First-principles data

1. aqueous-phase Si–H bond rupture in the hydrogen-rich nitride or polysilazane model SiH(NH2)2–H induced by HF2⁻, 3 further explicit waters, etchant at 1 mol/L, a second alternative to the lowest path found, associative path: r2SCAN-D4/SMD//B3LYP-D4 (remark: this method missed its lab check) Gibbs energy barrier at 25 °C (largest rise from the reactants or any minimum reached first) 93.3 kJ/mol
2. HF2⁻-mediated Si–O bond scission in the SiO2 model cluster Si(OSiH3)F2-OSiH3 in water, 2 further explicit waters, etchant at 1 mol/L, associative path: LC-ωPBE-D3(BJ)/SMD//B3LYP-D4 (remark: this method missed its lab check) Gibbs energy barrier at 25 °C (largest rise from the reactants or any minimum reached first) 36.8 kJ/mol, log10 of the Eyring rate per bond in s⁻¹ (25 °C, 1 mol/L of etchant) 6.3
3. aqueous-phase hydrolysis of the Si-O linkage by H3O⁺ in the Si(CH3)(OH)2-OSiH3 cluster representing a low-κ organosilicate dielectric, no further explicit waters, etchant at 1 mol/L, associative path: ωB97M-V/C-PCM//B3LYP-D4 (remark: this method missed its lab check; with so few waters the barrier may be far off) Gibbs energy barrier at 25 °C (largest rise from the reactants or any minimum reached first) 55.3 kJ/mol, log10 of the Eyring rate per bond in s⁻¹ (25 °C, 1 mol/L of etchant) 3.1
4. Si–Si bond rupture on H₂O attack in aqueous medium (silicon represented by the cluster Si(SiH3)(OH)2–SiH3), 6 further explicit waters, in pure water, an alternative to the lowest path found, associative path: ωB97M-V/SMD//B3LYP-D4 (remark: this method missed its lab check) Gibbs energy barrier at 25 °C (largest rise from the reactants or any minimum reached first) 85.3 kJ/mol
5. wet-etch step in which H3PO4 cleaves the Si-O bond of Si(CF3)(OH)2-OSiH3, a cluster representing a low-κ film or a silane monolayer, in aqueous solution, 3 further explicit waters, etchant at 1 mol/L, associative path: r2SCAN-D4/SMD//B3LYP-D4 (remark: this method missed its lab check) Gibbs energy barrier at 25 °C (largest rise from the reactants or any minimum reached first) 46.6 kJ/mol, log10 of the Eyring rate per bond in s⁻¹ (25 °C, 1 mol/L of etchant) 4.6
6. OH⁻/N(CH3)4⁺ attack on the Si–N bond of Si(OSiH3)(NH2)2–NHSiH3 (SiON cluster model) in water, 3 further explicit waters, etchant at 1 mol/L, its parts already together, an alternative to the lowest path found, associative path: LC-ωPBE-D3(BJ)/SMD//B3LYP-D4 (remark: this method missed its lab check; ωB97M-V's Si-N barriers are far below those from measured etch rates) Gibbs energy barrier at 25 °C (largest rise from the reactants or any minimum reached first) 58.5 kJ/mol
7. aqueous oxidation of the Si-H bond of SiH2(CH3)-H (a cluster model of hydrogen-rich SiC or SiCO) by H2O2, 3 further explicit waters, etchant at 1 mol/L, one-step oxidation: ωB97M-V/SMD//B3LYP-D4 (remark: this method missed its lab check) Gibbs energy barrier at 25 °C (largest rise from the reactants or any minimum reached first) 143.8 kJ/mol, log10 of the Eyring rate per bond in s⁻¹ (25 °C, 1 mol/L of etchant) -12.4, log10 of the second-order Eyring rate constant per bond in L mol⁻¹ s⁻¹ (25 °C, dilute limit) -12.4
8. the aqueous cleavage of the Ge-N bond of GeF3-NHGe(OH)3 (a cluster model of the oxidised surface of a nitride of Ge) by OH⁻, 3 further explicit waters, etchant at 1 mol/L, an alternative to the lowest path found, associative path: r2SCAN-D4/SMD//B3LYP-D4 (remark: this method missed its lab check; rough, as a constrained structure stands in for a saddle) Gibbs energy barrier at 25 °C (largest rise from the reactants or any minimum reached first) 28.0 kJ/mol
9. acid hydrolysis of the Sn–O bond in the SnO cluster model Sn(OH)-OSnOH by aqueous H3O⁺, 3 further explicit waters, etchant at 1 mol/L, hydrolysis: r2SCAN-D4/SMD//B3LYP-D4 (remark: this method missed its lab check; rough, as its top isn't a saddle; the metal has fewer neighbors than in many solids, so may react far more easily than its film; the metal may hold too few waters; ωB97M-V's barriers on metals are below measured ones; forms with a further bridge, which can be much lower, were left out) Gibbs energy barrier at 25 °C (largest rise from the reactants or any minimum reached first) 37.4 kJ/mol, log10 of the Eyring rate per bond in s⁻¹ (25 °C, 1 mol/L of etchant) 6.2
10. aqueous SiF3-CH2Si(OH)3 + H2O reaction (Si–C cleavage, cluster model of SiC or SiCO), 3 further explicit waters, in pure water, an alternative to the lowest path found, associative path: ωB97M-V/C-PCM//B3LYP-D4 (remark: this method missed its lab check) Gibbs energy barrier at 25 °C (largest rise from the reactants or any minimum reached first) 162.1 kJ/mol
11. HF2⁻-mediated Ge–O bond scission in the GeO2 model cluster Ge(OGeH3)(OH)2-OGeH3 in water, 3 further explicit waters, etchant at 1 mol/L, associative path: ωB97M-V/SMD//B3LYP-D4 (remark: this method missed its lab check) Gibbs energy barrier at 25 °C (largest rise from the reactants or any minimum reached first) 29.9 kJ/mol, log10 of the Eyring rate per bond in s⁻¹ (25 °C, 1 mol/L of etchant) 7.6, log10 of the second-order Eyring rate constant per bond in L mol⁻¹ s⁻¹ (25 °C, dilute limit) 7.6
12. aqueous cleavage of the Si-O bond of Si-OH at a corner of the cage Si4O6, whose other corners bear H (a cluster model of SiO2) by OH⁻, 3 further explicit waters, etchant at 1 mol/L, associative path: ωB97M-V/C-PCM//B3LYP-D4 (remark: this method missed its lab check) Gibbs energy barrier at 25 °C (largest rise from the reactants or any minimum reached first) 65.8 kJ/mol, log10 of the Eyring rate per bond in s⁻¹ (25 °C, 1 mol/L of etchant) 1.3
13. silicon–carbon bond cleavage by H3PO4 under aqueous conditions for SiC or SiCO modeled as the cluster Si(OH)2F-CH2SiH3, 3 further explicit waters, etchant at 1 mol/L, associative path: ωB97M-V/C-PCM//B3LYP-D4 (remark: this method missed its lab check) Gibbs energy barrier at 25 °C (largest rise from the reactants or any minimum reached first) 159.8 kJ/mol, log10 of the Eyring rate per bond in s⁻¹ (25 °C, 1 mol/L of etchant) -15.2
14. aqueous cleavage of the Si-P bond of Si(OH)3-PH2 (a cluster model of phosphorus-doped silicon) by F⁻, 3 further explicit waters, etchant at 1 mol/L, associative path: PBE0-D3(BJ)/SMD//B3LYP-D4 (remark: this method missed its lab check) Gibbs energy barrier at 25 °C (largest rise from the reactants or any minimum reached first) 40.5 kJ/mol, log10 of the Eyring rate per bond in s⁻¹ (25 °C, 1 mol/L of etchant) 5.7
15. the aqueous cleavage of the In-As bond of In(OH)2(H2O)-AsH2 (a cluster model of InAs) by OH⁻, 4 further explicit waters, etchant at 1 mol/L, an alternative to the lowest path found, hydrolysis: r2SCAN-D4/SMD//B3LYP-D4 (remark: this method missed its lab check; the metal has fewer neighbors than in many solids, so may react far more easily than its film; the metal may hold too few waters; ωB97M-V's barriers on metals are below measured ones) Gibbs energy barrier at 25 °C (largest rise from the reactants or any minimum reached first) 119.1 kJ/mol
16. cleavage of the Si(OH)F-Si back bond (the Si-Si bond) by aqueous HF and H3O⁺ on an edge of a ten-atom Si cluster capped with H, representing a Si(100) face, 3 further explicit waters, etchant at 1 mol/L, its parts already together, a second alternative to the lowest path found, associative path: LC-ωPBE-D3(BJ)/SMD//B3LYP-D4 (remark: this method missed its lab check) Gibbs energy barrier at 25 °C (largest rise from the reactants or any minimum reached first) 111.3 kJ/mol